{"compound": "CaMgAg4Au", "space_group": "#119", "method": "rVV10", "density of states within about 0.4 eV of the Fermi level [states/eV per atom]": 0.389}
{"compound": "Mg4ZnS3Se2", "space_group": "#8", "method": "DFT-LDA", "electron effective mass [electron masses]": 0.19}